Compound  Case  Functional  Remark  Result
ZnO (wurtzite), Mg content 16.7% of cation sites  (0001) growth plane, -1% biaxial strain, disorder represented by a single quasi-random Zn₄₀Mg₈O₄₈ supercell  PBEsol  not checked against measurements  open-circuit LA velocity along c, v_L^D 6.73 km s⁻¹
anatase titania  Se atom occupying an O lattice site (Se_O)  DD-RSH-CAM  -  shortest Se–O separation, defect charge +6 1.68 Å; displacement of Se from the lattice site in charge state +6 1.93 Å; shortest Se–O separation, defect charge +2 1.87 Å; displacement of Se from the lattice site in charge state +2 1.11 Å; shortest Se–Ti separation, defect charge 0 2.36 Å; displacement of Se from the lattice site in charge state 0 0.77 Å
the reaction SiHBr* → SiH* + Br* on Mo(111)  -  harmonic transition-state theory on rev-vdW-DF2  this method missed its lab check on barriers; no saddle, as the path falls straight to the products; a reactant or product has no intact minimum; further bonds break past the saddle  log10(k_rev/s⁻¹) at 300 °C, per site at unit coverages -7.0
zinc blende Zn₀.₆₇Mg₀.₃₃O doped with Ge on 2.08% of cation sites, charge-compensated by cation vacancies on 2.08% of cation sites  no applied stress, one SQS realization with cell contents Zn₃₀Mg₁₆GeO₄₈  r2SCAN+rVV10  -  volume per cation site 23.45 Å3